RPBE run on Al-for-Cu substitution at the (112)[1-10] symmetric tilt grain boundary in the θ phase CuAl2, Γ = 1/0.83 nm⁻² (antisite atoms) (remark: not checked against measurements) finished: ΔE_seg for the lowest-energy segregation site, bulk CuAl2 substitutional reference (negative = attractive) = -0.12 eV